Calculations on ZnBe3Te4 [P-43m] with r²SCAN with spin-orbit coupling yield a split-off energy of the valence edge in r2SCAN of 0.897 eV, a spin splitting at the valence edge in r2SCAN of 0.000 meV, a spin splitting at the conduction edge in r2SCAN of 0.000 meV, a linear coefficient of the conduction edge's spin splitting in r2SCAN of 0.00 eV Å and a share of Rashba's pattern in the conduction edge's spins in r2SCAN of 0.00 %.
Calculations on MgHgTe2 [R3m] with r²SCAN with spin-orbit coupling yield a split-off energy of the valence edge in r2SCAN of 0.725 eV, a spin splitting at the valence edge in r2SCAN of 0.000 meV, a linear coefficient of the valence edge's spin splitting in r2SCAN of 0.05 eV Å, a share of Rashba's pattern in the valence edge's spins in r2SCAN of 0.00 % and a spin splitting at the conduction edge in r2SCAN of 11 meV.
With r²SCAN with spin-orbit coupling, we obtain for ScSiTe3 [P-31m] a split-off energy of the valence edge in r2SCAN of 0.798 eV, a spin splitting at the valence edge in r2SCAN of 0.000 meV, a linear coefficient of the valence edge's spin splitting in r2SCAN of 0.00 eV Å, a share of Rashba's pattern in the valence edge's spins in r2SCAN of 0.00 % and a spin splitting at the conduction edge in r2SCAN of 0.000 meV.
Calculations on Ga4SnSb2Te [I-42m] with r²SCAN with spin-orbit coupling yield a split-off energy of the valence edge in r2SCAN of 0.666 eV, a spin splitting at the valence edge in r2SCAN of 0.000 meV, a spin splitting at the conduction edge in r2SCAN of 0.000 meV, a linear coefficient of the conduction edge's spin splitting in r2SCAN of 0.10 eV Å and a share of Rashba's pattern in the conduction edge's spins in r2SCAN of 0.00 %.